DFT results

## CaZrAs2 (R-3m)
r²SCAN results
bulk modulus: 77 GPa

## ZrCu2Rb2Te4 (C222)
r2SCAN+rVV10 results
bulk modulus: 28 GPa

## Pt12ScB6 (Cmc21)
r²SCAN results
bulk modulus: 215 GPa

## TiHf3N (C2/m)
r²SCAN results
bulk modulus: 144 GPa

## HfTiN2 (R-3m)
r2SCAN+rVV10 results
bulk modulus: 280 GPa

## Sn3NaAs3 (Pmc21)
r2SCAN+rVV10 results
bulk modulus: 28 GPa

## Ba2Ru3O8 (C2/m)
r²SCAN results
bulk modulus: 119 GPa

## ZnSr2S3 (Pnma)
r2SCAN+rVV10 results
bulk modulus: 55 GPa